Simulation summary

| crystal | symmetry | case | theory | E_vac − E_VBM [eV] | observed |
|---|---|---|---|---|---|
| orthorhombic Hg2CdTe3(010) surface | Imm2 | 13.8 Å thick layer | revPBE+D3(BJ) | 4.96 | - |
| orthorhombic SnPbS2(110) surface | Pmc2_1 | 14.8 Å thick layer | DFT (PBE) | 4.78 | - |
| orthorhombic Ge2N2O(010) surface | Cmc2_1 | 8.8 Å thick layer | HSE06@PBE | 7.47 | - |
| hexagonal GaTe | P63/mmc | sheet, 3 layers | PBE+D3(BJ) | 4.70 | GaTe (C2/m): ionisation energy = 4.95 eV |